Q: What does LDA give for Al2HfO5 (Cmcm, No. 63) (remark: doubtful: it includes the strain energy of another functional's geometry)?
A: The energy of formation is -3.48 eV/atom.

Q: What does PBEsol give for BaSrTiSe4 (P21/m, No. 11)?
A: The calculated band gap is 1.64 eV.